Computed values

Task: estimate the r2SCAN meta-GGA result for S segregated at the Σ9 (221)[1$\bar{1}$0] symmetric tilt grain boundary in bcc Mo (on the Mo site under the strongest compression, 1 solute/0.89 nm²) (remark: this method missed its lab check).
Answer: segregation energy relative to a substitutional site in bulk Mo (negative = favorable segregation) -2.70 eV

Q: What does r2SCAN meta-GGA give for an In atom (bonded to 5 O; 3.55 Å from the defect) at interstitial H (charge -1; as a hydroxyl; nearest metals Zn at 2.3 Å, Ga at 2.3 Å, In at 2.6 Å, Ga at 2.7 Å and Ga at 3.2 Å) in amorphous InGaZnO$_{4}$ (a-InGaZnO$_{4}$) (remark: such values missed their lab check, which had only other elements; a learned potential made the glass; it may ionize in a larger cell; metals trap two of the electrons, and in HSE06 such forms are almost never as stable as charge +1; includes a lasting rearrangement of the glass)?
A: The ¹¹⁵In quadrupolar coupling constant C_Q is 251 MHz and the electric field gradient asymmetry parameter is 0.77.

Task: estimate the r2SCAN meta-GGA result for an In atom (neighbours O at 2.12, 2.19, 2.26 and 2.39 Å; H at 2.16 Å; nearest metal Ga at 2.95 Å; 2.16 Å from the defect) with the most spin in its sphere at an O vacancy holding one H (charge 0; as H on metal; the missing O was bonded to 1 In, 1 Ga and 1 Zn; nearest metals Zn at 1.9 Å, In at 2.2 Å, Ga at 2.9 Å, Zn at 3.3 Å and Zn at 3.7 Å) in a-In–Ga–Zn–O with cation ratio In:Ga:Zn = 1:3:2 (remark: a learned potential made the glass; this form is never the stable one in HSE06).
Answer: s-like net spin within the atom's PAW radius 0.088 electrons, p-electron spin moment of the atom within its PAW sphere 0.066 electrons and spin-up minus spin-down d occupation in the atom's PAW sphere 0.008 electrons

Q: What does scalar-relativistic CCSD(T) give for a neutral Sn atom interacting with a neutral I atom in vacuum (energies in the center-of-mass system, classical scattering by the repulsive branch of the lowest state identified) (remark: not checked against measurements)?
A: The momentum-transfer cross section at 100 eV is 5.83 Å² and the momentum-transfer cross section at 300 eV is 3.74 Å².

Task: estimate the r²SCAN+rVV10 with PBEsol's Born charges and ε∞ result for BaTiO$_{3}$ with the perovskite structure ((111) film clamped to the lattice of SrRuO3, space group R3m, pseudocubic axes a ≤ b ≤ c, single domain at 0 K and fixed strain) (remark: this method missed its lab check; functionals disagree over twofold along one direction; the cell is polar, so this may be a frozen ferroelectric's response).
Answer: average static dielectric constant 66.3, zero-frequency dielectric constant for E ⊥ film plane 49.6, static ε$_{r}$ (E ∥ a) 65.9, static relative permittivity along the b axis 65.9 and static permittivity parallel to the c axis 66.9

Q: What does r²SCAN+rVV10 give for an isolated He atom on free-standing pristine single-layer 1H-WS$_{2}$ (in its well within the opening)?
A: The distance along the surface normal from the sheet mid-plane is 0.00 Å, the QTAIM charge of He is -0.09 e, the distance from the guest He to the nearest W atom in the sheet is 1.69 Å, the pore expansion (mean in-plane displacement of the nearest atoms away from the guest) is 0.24 Å, the maximum atomic displacement in the sheet is 0.24 Å and the total spin magnetic moment is 0.00 μ_B.

Q: What does r²SCAN + SOC give for MoZn7 (space group Fm-3m) (r2SCAN structure)?
A: The Sharvin conductance per unit area through the (001) plane is 0.474 ×10¹⁵ S/m², the Sharvin conductance per unit area through the (110) plane is 0.450 ×10¹⁵ S/m² and the Sharvin conductance per unit area through the (111) plane is 0.442 ×10¹⁵ S/m².

Q: What does rev-vdW-DF2 give for CO adsorbed on Ni/Si-terminated NiSi(010) (axes b < a < c)?
A: The shortest interfacial C–Ni bond, adsorbate C to surface Ni is 1.80 Å and the intramolecular C–O bond length of the adsorbed species is 1.15 Å.

Task: estimate the LAK + defect scattering theory result for cobalt substituting for platinum in orthorhombic platinum silicide (PtSi) (space group No. 62) (remark: not checked against measurements; the crystal distorts easily, so it may depend on the cell; spin-orbit coupling would change it).
Answer: average residual resistivity per at.% over crystal directions, dilute limit 1.46 μΩ cm per at.%

Q: What does HISS + transition-state theory with r²SCAN prefactors give for a single H$_{2}$ molecule in an interstitial position in amorphous 1:5 In-Ga oxide (average over sites adjacent to voids) (remark: a learned potential made the glass; not checked against measurements)?
A: The log10(Γ/s⁻¹) of the minimum-barrier H$_{2}$ → H(metal) + hydroxyl transition, q = 0, T = 100 °C is -0.1, the log10(Γ/s⁻¹) of the minimum-barrier H$_{2}$ → H(metal) + hydroxyl transition, q = 0, T = 250 °C is 3.4 and the log10(Γ/s⁻¹) of the minimum-barrier H$_{2}$ → H(metal) + hydroxyl transition, q = 0, T = 400 °C is 5.4.

Task: estimate the HSE06 hybrid DFT result for single hydrogen atom at an oxygen vacancy site in amorphous In-Ga-Zn oxide, cation ratio In:Ga:Zn = 3:1:1 (site-averaged) (remark: a learned potential made the glass; not checked against measurements; the RPA puts such levels lower in energy; leaves out sites that trap nothing, so probably too deep for the whole film; some of its traps are shallow in r2SCAN, and may ionise in a larger cell).
Answer: (+1/−1) defect level below the bottom of the conduction band -1.03 eV and position of the +1/-1 charge-state transition below the conduction band bottom, once each charge state has taken any downhill hop -1.15 eV

Q: What does transition-state theory on RPBE//r²SCAN+rVV10 give for the reaction N-H* + N-Hf(NEtMe)3* → (N)2Hf(NEtMe)2* + HNEtMe (later ligand exchange; following N-H* + Hf(NEtMe)4 → N-Hf(NEtMe)3* + HNEtMe; the grafted Hf is bonded to one NH and one NH2 of the surface) on β-Si$_{3}$N$_{4}$ (0001) surface with NH$_{2}$ and NH densities of 6.0 and 6.0 nm⁻², respectively (1.50 nm² surface cell) (remark: r2SCAN+rVV10 missed its lab check on barriers)?
A: The lg(k/s⁻¹) at 100 °C is 1.6, the lg(k/s⁻¹) at 200 °C is 4.0, the lg(k/s⁻¹) at 300 °C is 5.5 and the lg(k/s⁻¹) at 400 °C is 6.6.

Q: What does r2SCAN meta-GGA give for an O atom (bonded to 4 In; 2.97 Å from the defect) at an O vacancy holding one H (charge +1; as H on metal; the missing O was bonded to 2 In and 1 Zn; nearest metals Zn at 1.9 Å, In at 1.9 Å, In at 2.1 Å, Zn at 3.4 Å and Zn at 3.5 Å) in a-In-Zn-O (cation ratio In:Zn = 1:1) (remark: not checked against measurements; a learned potential made the glass; without the cell's charged background, about 0.2 eV higher per unit of positive charge; with the core hole its sign may differ)?
A: The initial-state oxygen 1s core-electron binding energy minus its mean value in the film without defects is 0.21 eV and the initial-state O 1s core-level shift (CLS) from the same atom's binding energy in the pristine structure is 0.17 eV.

Task: estimate the PBEsol ΔSCF on r²SCAN+rVV10 geometries result for an S atom (bonded to H and C, and to Ni of the surface) of intact adsorbed MeSH on pristine NiAl(110) (surface coverage 1.08 nm⁻²) (remark: not checked against measurements).
Answer: core-level S 2p3/2 binding-energy shift (relative to S bonded to H and C in gaseous MeSH, after adding the adsorbate-free surface's work function) -0.94 eV

Task: estimate the DFT (PBEsol) result for a 4-atom Ti cluster on TiN(111) capped by 1 ML O occupying the N sites of the following layer (without surface reaction) (remark: the same calculation in r2SCAN+rVV10 missed its lab check; rests on an intact structure that is metastable against reacting with the surface; its magnetic state differs between methods; an idealized termination).
Answer: energy of the heaped or upright form less the flat-lying form 1.10 eV

Task: estimate the DFT (PBEsol) result for adsorbed H* on the (0001) facet of hexagonal ruthenium metal (Ru) (space group No. 194) (unreconstructed vicinal (01$\bar{1}$9) surface with alternating A and B steps, mean terrace width 10.5 Å, H in an fcc site at the close-packed B step (triangular microfacet), bound to 2 step-edge and 1 terrace Ru atoms, one H per 8.1 Å of step length) (remark: converged only to about 0.04 eV).
Answer: ΔΦ relative to the clean surface -0.01 eV